DFT results

1. elementary step HCpEt* → CpEt* + H* on the (0001) surface of ruthenium, EtCpH: 1-ethylcyclopentadiene: harmonic transition-state theory on RPBE//rev-vdW-DF2 log10 of the forward rate constant in s⁻¹ (200 °C) 12.9, log10 of the forward rate constant in s⁻¹ (300 °C) 13.1, log10 of the forward rate constant in s⁻¹ (400 °C) 13.1, log10 of the backward rate constant in s⁻¹ (300 °C, per site at unit coverages) 6.5, log10 of the reaction probability per collision from the gas (300 °C) -1.0
2. cubic indium(III) phosphide (space group F-43m, #216), substitutional O on the P site (O_P), spin magnetic moments of 0 and 1 μB in charge states +1 and 0, respectively: DD-r²SCAN (remark: such values missed their lab check) relaxation energy (charge +1, from the geometry of charge 0) 0.12 eV, Huang Rhys factor (charge +1, from the geometry of charge 0) 5.2, effective phonon energy (charge +1, along the +1/0 configuration coordinate) 20 meV, relaxation energy (charge 0, from the geometry of charge +1) 0.12 eV, Huang Rhys factor (charge 0, from the geometry of charge +1) 5.0, effective phonon energy (charge 0, along the +1/0 configuration coordinate) 21 meV
3. monoclinic hafnium dioxide (space group P2_1/c, #14), Ir interstitial (Ir_i), μ_tot(q = 0) = 1 μB, μ_tot(q = -1) = 0 μB, q = 0 in a metastable atomic configuration: hybrid DFT (HSE06) (remark: one charge is never the lowest (negative U); such barriers missed their lab check, and real ones can be far lower) classical capture barrier from the configuration-coordinate curves (electron capture at charge 0) 0.33 eV, Marcus capture barrier (electron capture at charge 0) 0.36 eV
4. monoclinic zirconium oxide, substitutional In on the Zr site (In_Zr), -1 charge state, 1 × 10²⁰ defects per cm³, excluding scattering by free carriers, isotropic average: HSE06 (partly with r²SCAN force constants) + T-matrix and Boltzmann transport (remark: the same calculation in r2SCAN missed its lab check on dopants that give free carriers; the defect's scattering is probably a little low; the host's anharmonic force constants fit less well than usual) reduction of the lattice thermal conductivity at 300 K 6.6 %, added thermal resistivity at 300 K 6.3 m K/kW
5. sapphire (aluminium oxide), substitutional C on the Al site (C_Al), lowest-energy structure taken separately for each charge: DFT (r2SCAN) (remark: not checked against measurements) lowest principal value of the elastic dipole (positive if it expands the crystal) (charge -1, Fermi level at the valence band top) 1.1 eV, middle principal value of the elastic dipole (positive if it expands the crystal) (charge -1, Fermi level at the valence band top) 3.6 eV, highest principal value of the elastic dipole (positive if it expands the crystal) (charge -1, Fermi level at the valence band top) 3.6 eV
6. a-SiO2 slab with 4.1 surface OH per nm², reaction [C5H9O2]* + Ru(tmm)(CO)3 → [C5H9O2]Ru(tmm)(CO)2* + CO (Ru(tmm)(CO)3 = tricarbonyl(trimethylenemethane)ruthenium) at a full inhibitor layer of pivalic acid (bound by tBuCOOH + OH* → C5H9O2* + H2O; 2.8 per nm²), 1.45 nm² supercell: optB88-vdW//r²SCAN+rVV10 (remark: not checked against measurements; one patch of a glass that a learned potential made; the slab has a lower form) reaction energy (from the separated reactants to the adsorbed products) 0.81 eV, reaction energy (from the separated reactants to the separated products) 0.97 eV
7. gas-phase reaction SiH2Cl2 + CH3CH(CH3)OH → SiH2ClOCH(CH3)2 + HCl: ωB97X-D3(BJ) reaction entropy at 298 K and 1 bar -23.2 J/(mol K), zero-point contribution to the reaction enthalpy -9.4 kJ/mol
8. uncovered Cu(111) surface, etch step HBr(g) → Br (on 3 Cu) + H (on 3 Cu) (HBr breaking its H-Br bond), 0.88 nm² surface cell: r²SCAN+rVV10 (remark: the saddle covers only part of the step) zero-point correction to the activation barrier (from an intermediate) -0.03 eV, zero-point correction to the transition-state energy (relative to the separated reactants) 0.00 eV
9. ZnInGaO4 (IGZO) (space group R3m, #160), substitutional Au on the Zn site (Au_Zn), ordered structure, charge state +1, phonon-carrier scattering neglected, defect concentration 1×10²⁰ cm⁻³, directionally averaged: HSE06 (partly with r²SCAN force constants) + T-matrix and Boltzmann transport (remark: the same calculation in r2SCAN missed its lab check on dopants that give free carriers; the defect's scattering is probably a little low; the real, disordered material conducts heat much less well) lattice thermal conductivity at 200 K 26.0 W/(m K), lattice thermal conductivity at 400 K 12.9 W/(m K), lattice thermal conductivity at 600 K 8.79 W/(m K)
10. reaction of H2O2 with GeF(OH)3 in water to give HF and Ge(OH)3(OOH), 1 molar in pure water, molecules treated as undissociated, explicit solvent omitted: LC-ωPBE-D3(BJ)/SMD//B3LYP-D4 (remark: checked against only a few measurements; the continuum hydrates HF too weakly) Gibbs energy of reaction at 25 °C 45.2 kJ/mol
11. amorphous HfSiO4, reaction Hf-O + H2O → Hf-OH + H-O of one molecule with one Hf-O bond, at one 2.07 Å bond picked as typical, with the attacked Hf bonded to 6 O, and the leaving O to 3 Hf at angles of 98° and 138° to the bond, with the molecule beside it, before it reacts: r²SCAN+rVV10 (remark: a learned potential made the glass; other bonds change too) distance from the attacked Hf to the leaving O 2.08 Å, distance from the attacked Hf to the molecule's O 5.41 Å, distance from the molecule's O to the transferred H 0.99 Å, distance from the leaving O to the transferred H 6.54 Å
12. Si(100)-2×1:H, with a single H on every dimer atom, reaction Si-H* + Mo(cht)(CO)3 → Si-Mo(CO)3(cht·H)* (Mo(cht)(CO)3 = tricarbonyl(cycloheptatriene)molybdenum), 1.18 nm² surface unit cell, gas-phase pressure of 10 Pa: transition-state theory on optB88-vdW//r²SCAN+rVV10 (remark: r2SCAN+rVV10 missed its lab check on sticking probabilities; the product can fall back, so it assumes a further step that takes 1 s) log10 of the net rate per site in s⁻¹, ignoring competing reactions (150 °C) -12.1, log10 of the net rate per site in s⁻¹, ignoring competing reactions (250 °C) -12.6, log10 of the net rate per site in s⁻¹, ignoring competing reactions (350 °C) -12.9, log10 of the net rate per site in s⁻¹, ignoring competing reactions (450 °C) -13.1